Computed values

crystal; space group; case; functional; remark; result
Ag2Sc; -; (100) surface slab, about 7 Å thick, with Mg for the outermost Ag; GGA-PBE; -; "average distance from each atom to its closest neighbor 2.912 Å; vertical distance between the top and bottom atoms 5.814 Å; separation between a replacement atom and the closest atom in the rest of the thin film 2.989 Å"
Pt2Mo-type Ni2Mo; -; (001) surface plane, 11.4 Å film; GGA-PBEsol; -; "average distance from each atom to its closest neighbor 2.510 Å; film thickness t from the outermost nuclear positions 10.01 Å; minimum atomic pair distance r_min 2.488 Å"
VTaP2; Imm2, orthorhombic; (100) surface plane, 8.0 Å film; GGA-PBEsol; -; "average distance from each atom to its closest neighbor 2.367 Å; film thickness t from the outermost nuclear positions 6.535 Å; minimum atomic pair distance r_min 2.223 Å"
Mn; Fm-3m, cubic; (111) surface plane, 14.2 Å film; GGA-PBE; doubtful; "average distance from each atom to its closest neighbor 2.415 Å; film thickness t from the outermost nuclear positions 11.98 Å; minimum atomic pair distance r_min 2.378 Å"
AlZr2N MAX phase; -; (10-10) surface plane, 8.4 Å film; GGA-PBEsol; -; "average distance from each atom to its closest neighbor 2.354 Å; film thickness t from the outermost nuclear positions 7.013 Å; minimum atomic pair distance r_min 2.180 Å"
Na2Te; -; (110) film, about 8 Å thick, with K for the outermost Na; GGA-PBE; -; "average distance from each atom to its closest neighbor 3.223 Å; vertical distance between the top and bottom atoms 5.909 Å; separation between a replacement atom and the closest atom in the rest of the thin film 3.236 Å"
Mn2SbPSe6; R3; sheet, 2 layers; rVV10; -; "average distance from each atom to its closest neighbor 2.462 Å; vertical distance between the top and bottom atoms 10.23 Å; average layer-to-layer distance 6.571 Å"
Sc2CS; P3m1, trigonal; (11-20) surface plane, 5.6 Å film; GGA-PBEsol; -; "average distance from each atom to its closest neighbor 2.147 Å; film thickness t from the outermost nuclear positions 4.306 Å; minimum atomic pair distance r_min 1.971 Å"
cubic GaMo4Se8; -; (001) surface plane, 15.2 Å film; GGA-PBEsol; -; "average distance from each atom to its closest neighbor 2.434 Å; film thickness t from the outermost nuclear positions 12.98 Å; minimum atomic pair distance r_min 2.391 Å"
TiHfGe2Si2; C2, monoclinic; (100) surface plane, 6.6 Å film; GGA-PBE; -; "average distance from each atom to its closest neighbor 2.627 Å; film thickness t from the outermost nuclear positions 4.625 Å; minimum atomic pair distance r_min 2.529 Å"
Pt2GeSi; P2_1/m, monoclinic; (010) surface plane, 7.3 Å film; GGA-PBEsol; -; "average distance from each atom to its closest neighbor 2.394 Å; film thickness t from the outermost nuclear positions 5.886 Å; minimum atomic pair distance r_min 2.346 Å"
InSb; -; (110) surface slab, about 9 Å thick, with P for the outermost Sb; GGA-PBE; -; "average distance from each atom to its closest neighbor 2.672 Å; vertical distance between the top and bottom atoms 6.819 Å; separation between a replacement atom and the closest atom in the rest of the thin film 2.577 Å"
V2MgO6; C2/m, monoclinic; (010) surface plane, 3.5 Å film; r²SCAN; -; "average distance from each atom to its closest neighbor 1.723 Å; film thickness t from the outermost nuclear positions 2.698 Å; minimum atomic pair distance r_min 1.659 Å"
Sn2GeSi; Cm, monoclinic; (010) surface plane, 8.2 Å film; GGA-PBEsol; -; "average distance from each atom to its closest neighbor 2.606 Å; film thickness t from the outermost nuclear positions 5.656 Å; minimum atomic pair distance r_min 2.452 Å"
AlGaAs2; Pmn2_1, orthorhombic; (100) surface plane, 12.2 Å film; r²SCAN; -; "average distance from each atom to its closest neighbor 2.437 Å; film thickness t from the outermost nuclear positions 10.49 Å; minimum atomic pair distance r_min 2.420 Å"
W3Ge2Si4; Fmm2, orthorhombic; (010) surface plane, 20.8 Å film; GGA-PBE; -; "average distance from each atom to its closest neighbor 2.589 Å; film thickness t from the outermost nuclear positions 18.97 Å; minimum atomic pair distance r_min 2.485 Å"
BiNaSSe; Pmn2_1, orthorhombic; (100) surface plane, 8.4 Å film; GGA-PBE; -; "average distance from each atom to its closest neighbor 2.810 Å; film thickness t from the outermost nuclear positions 6.689 Å; minimum atomic pair distance r_min 2.694 Å"
rutile WO2; P4_2/mnm, tetragonal; (001) surface plane, 9.3 Å film; GGA-PBEsol; -; "average distance from each atom to its closest neighbor 1.950 Å; film thickness t from the outermost nuclear positions 7.911 Å; minimum atomic pair distance r_min 1.914 Å"
Pb3SSe2; P-3m1; (11-20) surface, 6.5 Å film; GGA-PBE; -; "average distance from each atom to its closest neighbor 2.895 Å; film thickness t from the outermost nuclear positions 4.268 Å; minimum atomic pair distance r_min 2.767 Å"
HfTe5; Cmcm; sheet, 1 layer; PBE+D3(BJ); -; "average distance from each atom to its closest neighbor 2.891 Å; vertical distance between the top and bottom atoms 5.220 Å; unit-cell edge length a 3.977 Å; b lattice parameter 13.57 Å"
TiHfSi2; Pmc2_1, orthorhombic; (010) surface plane, 15.4 Å film; GGA-PBE; -; "average distance from each atom to its closest neighbor 2.523 Å; film thickness t from the outermost nuclear positions 14.47 Å; minimum atomic pair distance r_min 2.389 Å"
CrTiC2; R-3m, rhombohedral; (10-10) surface plane, 5.1 Å film; GGA-PBE; doubtful; "average distance from each atom to its closest neighbor 1.905 Å; film thickness t from the outermost nuclear positions 4.522 Å; minimum atomic pair distance r_min 1.780 Å"
VFe2Co; P4/mmm; (110) surface, 4.0 Å film; GGA-PBEsol; doubtful; "average distance from each atom to its closest neighbor 2.312 Å; film thickness t from the outermost nuclear positions 2.010 Å; minimum atomic pair distance r_min 2.297 Å"
Sr2PdO3; -; (001) film, about 13 Å thick, with Ca for the outermost Sr; GGA-PBEsol; -; "average distance from each atom to its closest neighbor 2.142 Å; vertical distance between the top and bottom atoms 10.35 Å; separation between a replacement atom and the closest atom in the rest of the thin film 2.357 Å"
SnCSi; P3m1; (11-20) surface, 3.6 Å film; GGA-PBEsol; -; "average distance from each atom to its closest neighbor 2.014 Å; film thickness t from the outermost nuclear positions 2.808 Å; minimum atomic pair distance r_min 1.799 Å"
SnGeSe2; -; atomically thin sheet; GGA-PBEsol; -; "average distance from each atom to its closest neighbor 2.588 Å; vertical distance between the top and bottom atoms 2.747 Å; unit-cell edge length a 5.881 Å; b lattice parameter 5.902 Å; mean Ge–neighbor distance (5 nearest neighbors) 2.863 Å; mean Sn–neighbor distance (5 nearest neighbors) 2.904 Å"
Al2CuNi; P4/mmm, tetragonal; (110) surface plane, 6.2 Å film; GGA-PBE; -; "average distance from each atom to its closest neighbor 2.497 Å; film thickness t from the outermost nuclear positions 4.272 Å; minimum atomic pair distance r_min 2.415 Å"
PtGe2; Pnnm, orthorhombic; (010) surface plane, 6.2 Å film; GGA-PBEsol; -; "average distance from each atom to its closest neighbor 2.467 Å; film thickness t from the outermost nuclear positions 4.641 Å; minimum atomic pair distance r_min 2.463 Å"
TlErSeTe; R3m, rhombohedral; (11-20) surface plane, 4.3 Å film; GGA-PBE; -; "average distance from each atom to its closest neighbor 2.884 Å; film thickness t from the outermost nuclear positions 2.707 Å; minimum atomic pair distance r_min 2.719 Å"
MnPS3; C2/m, monoclinic; atomically thin sheet, 2 layers; rev-vdW-DF2; not the ground state; "average distance from each atom to its closest neighbor 2.155 Å; vertical distance between the top and bottom atoms 9.673 Å; average layer-to-layer distance 6.431 Å"
ZnAgMg2; Fm-3m, cubic; (110) surface plane, 9.4 Å film; GGA-PBE; -; "average distance from each atom to its closest neighbor 2.868 Å; film thickness t from the outermost nuclear positions 7.381 Å; minimum atomic pair distance r_min 2.860 Å"
Ba3Al2Si2; Immm; (010) surface, 5.0 Å film; GGA-PBEsol; -; "average distance from each atom to its closest neighbor 2.803 Å; film thickness t from the outermost nuclear positions 4.660 Å; minimum atomic pair distance r_min 2.498 Å"